DFT results

formula & space group & case & theory & surface formation energy [J/m²] \\
\hline
Ti4CaO6 & Cmcm & (130) face & r2SCAN & 1.1 \\
Ge31ReTe8Se24 & R3m & (10-11) face & r²SCAN+rVV10 & 0.3 \\